Computed values

Q: What does LAK on r2SCAN geometries give for a Ga atom (bonded to 4 O at 1.85 to 1.89 Å) in a-InGaZnO4 at a low density of 5.53 g/cm³ (defect-free, quenched sample 2) (remark: such values missed their lab check; a learned potential made the glass)?
A: The ⁷¹Ga NMR quadrupolar coupling parameter C_Q is -10.7 MHz.